DFT results

the reaction CH3CH2I* → CH2CH2I* + H* on Mo(110) precovered with 1.8 CH2CHCHCH2 per nm² (1.12 nm² cell) was studied in rev-vdW-DF2 (remark: this method missed its lab check on clean surfaces' barriers; the layer has a lower arrangement that the search missed; the saddle is mainly another motion than the bond's breaking; further bonds break past the saddle), where its activation energy from the adsorbed reactant equals 0.12 eV.

the reaction chd* → cyclo[CH2CHCHCHCHCH]* + H* on Ru(0001) precovered with 1.3 PhEt per nm² (1.59 nm² cell, PhEt: ethylbenzene, chd: 1,3-cyclohexadiene) was studied in rev-vdW-DF2 (remark: this method missed its lab check on clean surfaces' barriers; the top lies below the separated reactants or products), where its activation energy from the adsorbed reactant equals -0.02 eV.

Within optB88-vdW//rev-vdW-DF2, the reaction Ti(CH3NCH2)(N(CH3)2)3* → Ti(N(CH3)2)3* + CH3NCH2* on Si/Ti-terminated C54-TiSi2(131) (axes a < b < c) (remark: the same calculation in rev-vdW-DF2 missed its lab check) is found to have an activation energy from the adsorbed reactant of 0.27 eV.

the reaction Al(CH3CH(CH2)CH3)(Me-amd)* → Al(CH3CH(CH2)CH3)* + Me-amd* on Al/Cu-terminated η2-CuAl(001) (axes b < c < a) (Me-amd: N,N'-dimethylacetamidinate) was studied in optB88-vdW//rev-vdW-DF2 (remark: the same calculation in rev-vdW-DF2 missed its lab check; a much lower path may exist), where its activation energy from the adsorbed reactant equals 1.12 eV.

Within rev-vdW-DF2, chd* → cyclo[CH2CHCHCHCHCH]* + H* on Rh(111) at an F precoverage of 9.9 nm⁻² (1.01 nm² cell, chd: 1,3-cyclohexadiene) (remark: this method missed its lab check on clean surfaces' barriers) is found to have an activation energy from the adsorbed reactant of 0.09 eV.

the reaction cyclo[CH2CH2CHCHCH]* → CpH* + H* on Ir(100) was studied in optB88-vdW//rev-vdW-DF2 (remark: the same calculation in rev-vdW-DF2 missed its lab check), where its activation energy from the adsorbed reactant equals 0.19 eV.

Co(CH2CHCH2)(CO)3* → Co(CH2CHCH2)(CO)2* + CO* on Si-terminated CoSi2(111) with 6.1 CH2CHCH2 nm⁻² preadsorbed (in-plane cell area 1.49 nm²) was studied in rev-vdW-DF2 (remark: this method missed its lab check on clean surfaces' barriers; the surface itself rearranges; a lower path may have been missed), where its activation energy from the adsorbed reactant equals 1.35 eV and its transition-state energy referenced to the vapor-phase reactant equals 0.84 eV.

the reaction CH2CH* → CH2* + CH* on Al-terminated D023-ZrAl3(110) was studied in optB88-vdW//rev-vdW-DF2 (remark: the same calculation in rev-vdW-DF2 missed its lab check), where its activation energy from the adsorbed reactant equals 1.20 eV.

the reaction HfHCp(NH)* → HfH(Cp)* + NH* on Hf/N-terminated HfN(100) was studied in RPBE//rev-vdW-DF2, where its activation energy from the adsorbed reactant equals 2.09 eV.

the reaction Ni(tmeda)Cl* → Ni(tmeda)* + Cl* on Al-terminated Ni2Al3(10-11) (tmeda: tetramethylethylenediamine) was studied in rev-vdW-DF2 (remark: this method missed its lab check), where its activation energy from the adsorbed reactant equals 0.21 eV.

Al(CH3)2Cl* scission to Al(CH3)2* + Cl* on Al-terminated RuAl (100) precovered by 5.6 Cl nm⁻² (in-plane cell area 1.07 nm²) was studied in r²SCAN+rVV10//rev-vdW-DF2 (remark: the same calculation in rev-vdW-DF2 missed its lab check on clean surfaces' barriers; the search may have missed a lower arrangement of the layer; only an estimate, as no saddle converged), where its activation energy from the adsorbed reactant equals 1.27 eV and its ΔΔE_TS (covered − clean, each vs. gas phase) equals 0.46 eV.

the decomposition C2H5* → CH3* + CH2* on MoSi2(110) (tetragonal, Mo/Si-terminated) was studied in optB88-vdW//rev-vdW-DF2 (remark: the same calculation in rev-vdW-DF2 missed its lab check), where its activation energy from the adsorbed reactant equals 1.50 eV.